{"compound": "hexagonal gadolinium chloride", "method": "r2SCAN", "other spins edge below the valence band top [eV]": 0.00, "other spins edge above the conduction band bottom [eV]": 1.06}
{"compound": "InCrF4", "space_group": "C2/m, #12", "method": "r²SCAN+U+rVV10", "other spins edge below the valence band top [eV]": 0.14, "other spins edge above the conduction band bottom [eV]": 0.63}
{"compound": "Na9FeMo6O24", "space_group": "R-3, #148", "method": "r²SCAN+U", "other spins edge below the valence band top [eV]": 0.23, "other spins edge above the conduction band bottom [eV]": 1.38}
{"compound": "Fr2MoBr6", "space_group": "Fm-3m", "method": "r²SCAN+U+rVV10", "other spins edge below the valence band top [eV]": 0.13, "other spins edge above the conduction band bottom [eV]": 1.37}
{"compound": "C28H46Ni", "space_group": "P-1, #2", "method": "r²SCAN+rVV10", "other spins edge below the valence band top [eV]": 1.56, "other spins edge above the conduction band bottom [eV]": 1.56}
{"compound": "Li2NiCoF6", "space_group": "R3", "method": "r²SCAN+U", "other spins edge below the valence band top [eV]": 0.75, "other spins edge above the conduction band bottom [eV]": 0.26}
{"compound": "SrFeF6", "space_group": "P-1", "method": "r²SCAN+U", "other spins edge below the valence band top [eV]": 0.94, "other spins edge above the conduction band bottom [eV]": 1.83}
{"compound": "K3Eu(AsO4)2", "space_group": "P21/m", "method": "r2SCAN", "other spins edge below the valence band top [eV]": 0.23, "other spins edge above the conduction band bottom [eV]": 3.86}
{"compound": "Ni2MnF6", "space_group": "P-31m, #162", "method": "r²SCAN+U", "other spins edge below the valence band top [eV]": 1.32, "other spins edge above the conduction band bottom [eV]": 0.49}
{"compound": "Na3Th2PuN6", "space_group": "C2/m, #12", "method": "r2SCAN", "other spins edge below the valence band top [eV]": 0.13, "other spins edge above the conduction band bottom [eV]": 0.26}
{"compound": "Rb4Ce3PuS8", "space_group": "R-3m", "method": "r²SCAN+rVV10", "other spins edge below the valence band top [eV]": 2.11, "other spins edge above the conduction band bottom [eV]": 0.64}
{"compound": "MgV3O4F4", "space_group": "Pm, #6", "method": "r²SCAN+U", "other spins edge below the valence band top [eV]": 2.34, "other spins edge above the conduction band bottom [eV]": 1.04}
{"compound": "CdMnH2F8", "space_group": "C2/m", "method": "r²SCAN+U+rVV10", "other spins edge below the valence band top [eV]": 0.40, "other spins edge above the conduction band bottom [eV]": 0.61}
{"compound": "MgMn4O8", "space_group": "Pc, #7", "method": "r²SCAN+U", "other spins edge below the valence band top [eV]": 0.17, "other spins edge above the conduction band bottom [eV]": 0.13}
{"compound": "CsHoMnCl6", "space_group": "P312, #149", "method": "r²SCAN+U+rVV10", "other spins edge below the valence band top [eV]": 1.05, "other spins edge above the conduction band bottom [eV]": 0.08}
{"compound": "MgV5O12", "space_group": "P1, #1", "method": "r²SCAN+U", "other spins edge below the valence band top [eV]": 1.69, "other spins edge above the conduction band bottom [eV]": 0.27}
{"compound": "AgS2O6F2", "space_group": "P21/c", "method": "r2SCAN", "other spins edge below the valence band top [eV]": 0.29, "other spins edge above the conduction band bottom [eV]": 4.47}
{"compound": "Rb3UNp2S6", "space_group": "C2/m, #12", "method": "r²SCAN+rVV10", "other spins edge below the valence band top [eV]": 2.68, "other spins edge above the conduction band bottom [eV]": 0.48}
{"compound": "Na3CeI4Br2", "space_group": "C2, #5", "method": "r²SCAN+U", "other spins edge below the valence band top [eV]": 0.55, "other spins edge above the conduction band bottom [eV]": 0.87}
{"compound": "K6NiCl8", "space_group": "Fm-3m", "method": "r²SCAN+U+rVV10", "other spins edge below the valence band top [eV]": 0.29, "other spins edge above the conduction band bottom [eV]": 1.23}
{"compound": "C12H25Cl3CuN4", "space_group": "R3", "method": "r²SCAN+rVV10", "other spins edge below the valence band top [eV]": 0.15, "other spins edge above the conduction band bottom [eV]": 3.20}
{"compound": "MgRu2O8", "space_group": "P1", "method": "r²SCAN+rVV10", "other spins edge below the valence band top [eV]": 1.63, "other spins edge above the conduction band bottom [eV]": 0.22}
{"compound": "C30H36Cl4Mn2N6", "space_group": "P-1", "method": "r²SCAN+rVV10", "other spins edge below the valence band top [eV]": 1.92, "other spins edge above the conduction band bottom [eV]": 0.08}
{"compound": "CaMo3O(PO4)3", "space_group": "P2_1/m, #11", "method": "r²SCAN+U", "other spins edge below the valence band top [eV]": 0.37, "other spins edge above the conduction band bottom [eV]": 0.80}
{"compound": "elpasolite Cs2KCrF6", "method": "r²SCAN+U", "other spins edge below the valence band top [eV]": 2.27, "other spins edge above the conduction band bottom [eV]": 0.84}
{"compound": "EuZrI6", "space_group": "C2/c", "method": "r²SCAN+rVV10", "other spins edge below the valence band top [eV]": 1.66, "other spins edge above the conduction band bottom [eV]": 0.15}
{"compound": "Sr2UMoO6", "space_group": "P2_1/c, #14", "method": "r²SCAN+U", "other spins edge below the valence band top [eV]": 1.97, "other spins edge above the conduction band bottom [eV]": 0.14}
{"compound": "Mg3Al7Si4O22", "space_group": "Amm2", "method": "r2SCAN", "other spins edge below the valence band top [eV]": 0.60, "other spins edge above the conduction band bottom [eV]": 3.20}
{"compound": "SrU2S5", "space_group": "P2_1/c, #14", "method": "r2SCAN", "other spins edge below the valence band top [eV]": 0.90, "other spins edge above the conduction band bottom [eV]": 0.84}
{"compound": "Pb2CeCrO6", "space_group": "P21/c", "method": "r²SCAN+U", "other spins edge below the valence band top [eV]": 0.29, "other spins edge above the conduction band bottom [eV]": 1.32}
{"compound": "Lu6CoBr10", "space_group": "P-1, #2", "method": "r²SCAN+rVV10", "other spins edge below the valence band top [eV]": 0.11, "other spins edge above the conduction band bottom [eV]": 0.99}
{"compound": "C22H40N6NiO2", "space_group": "P-1, #2", "method": "r²SCAN+rVV10", "other spins edge below the valence band top [eV]": 0.77, "other spins edge above the conduction band bottom [eV]": 0.52}